DFT results

LDA predicts that TaNb2WO8 (P-1) has a mean density of states in a window of roughly ±0.4 eV centred on E_F of 0.445 states/eV per atom. PBE gives Fe-site Ga (GaFe) in FePtPdNi (Pmmm) (with 12.5% gallium) a mean density of states in a window of roughly ±0.4 eV centred on E_F of 0.824 states/eV per atom, an electron spin polarization in an energy window around E_F of -48.29 %, a net spin magnetic moment per cell of 33.24 μB and a maximum spin magnetic moment on a single atom of 3.132 μB. BLYP+D3(BJ) gives a (100)-oriented surface of lithium calcium silicate (I-42m) (film thickness 7.5 Å) a computed band gap of 3.8 eV. HSE06 predicts that a (11-20)-oriented surface of CdHg2S3 (P3m1) (film thickness 8.5 Å) has a computed E_g (direct) of 1.714 eV. LDA gives a (001)-oriented surface of orthorhombic calcium chloride (Pnnm) (film thickness 10.3 Å) an E_vac − E_VBM of 6.9 eV. PBE gives Mg3Cd2ZnO6 (C2/m) an average volume per atom of 11 Å3/atom. PBEsol predicts that the (100) surface of HfZrC (Pmn21) (10.0 Å film) (remark: doubtful: it includes the strain energy of another functional's geometry) has a surface formation energy of 2.7 J/m2. When HfO2 (phase not stated) is measured, the formation enthalpy is -273.6 kcal/mol (298.15 K, combustion calorimetry). r²SCAN gives hafnium dioxide (Pca2_1) (remark: doubtful: it includes the strain energy of another functional's geometry) a formation energy from the elements of -3.9 eV per atom. PBEsol predicts that a free-standing 2D crystal of HfSn2Te3Se3 has a formation energy from the elements of -0.4 eV per atom. In the lab, Bi (R-3m) shows a work function of 4.22 eV (relatively uncertain, photoemission). LDA predicts that a (11-20)-oriented surface of rhombohedral bismuth (R-3m) (film thickness 13.7 Å) has a work function φ of 4.3 eV. HSE06 gives Se-site As (AsSe) (site 1 of 6) in HfZrSnSe6 (P3m1) (site fraction 1/24) (remark: doubtful) a net spin magnetic moment per cell of 1 μB. revPBE gives a neutral vacancy on the Al sublattice (VAl) (site 2 of 3) in ScAl3O6 (Cm) (30-atom supercell) a net spin magnetic moment per cell of 3 μB and a maximum spin magnetic moment on a single atom of 0.599 μB. PBE+D3(BJ) gives Sn2TeS2Se (Cm) a mean layer spacing of 6.018 Å. PBEsol predicts that a (010)-oriented surface of ScInN2 (C2/m) (film thickness 6.5 Å) has a nearest-neighbor distance averaged over all atoms of 2.121 Å, a separation of the film's two opposite outermost atomic planes of 4.951 Å and a minimum distance between any two atoms of 2.030 Å. PBE gives Co4Al3Fe (Im-3m) an isotropic shear modulus μ (Hill approximation) of 84.50 GPa, a Young's modulus (Voigt–Reuss–Hill average) of 220.2 GPa, a Γ-point frequency of the computational cell's topmost phonon branch of 386.0 cm^-1, a maximum spin magnetic moment on a single atom of 2.666 μB and an enthalpy of mixing ΔH_mix from the Pm-3m end members CoFe and CoAl of 6.680 meV/atom. PBEsol predicts that a neutral vacancy on the Ge sublattice (VGe) (next to 3 Hf, 2 Si and 4 Ti) in HfTiSiGe (P1) (32-atom supercell) has a mean density of states in a window of roughly ±0.4 eV centred on E_F of 0.496 states/eV per atom. PBE predicts that a free-standing 2D crystal of iron(II) chloride (R-3m) (2 monolayers) has a mean density of states in a window of roughly ±0.2 eV centred on E_F of 0.745 states/eV per atom, an electron spin polarization in an energy window around E_F of -100 % and a maximum spin magnetic moment on a single atom of 3.434 μB. Measurements on CdS (P63mc) find a band gap of 2.4 eV (greenockite). HSE06@PBE gives wurtzite cadmium(II) sulfide (P6_3mc) a computed band gap of 2.0 eV. LDA predicts that a (10-10)-oriented surface of 2H-zinc(II) sulfide (film thickness 10.0 Å) (remark: doubtful: it includes the strain energy of another functional's geometry) has a surface formation energy of 0.7 J/m2. PBEsol predicts that a film with its surfaces parallel to the (100) planes of ThAgPO (≈8-Å-thick layer, indices in the ordered crystal's lattice basis) has a work function φ of 3.3 eV. In the lab, NbC (Fm-3m) shows a mean surface energy of 2.35 J/m². PBE predicts that a (001)-oriented surface of B1 niobium(IV) carbide (film thickness 6.7 Å) (remark: doubtful: it includes the strain energy of another functional's geometry) has a surface formation energy of 1.3 J/m2. PBE predicts that a film with its surfaces parallel to the (010) planes of InAlN2 (film thickness ~12 Å, plane indexed on the ordered lattice, Y replacing the outermost In atoms) has an E_vac − E_VBM of 3.0 eV. PBE+D3(BJ) predicts that In4Se3S (Cm) has a computed E_g (direct) of 0.425 eV. PBE predicts that a (001)-oriented surface of perovskite lanthanum scandate (film thickness 8.5 Å) has an E_vac − E_VBM of 5.6 eV.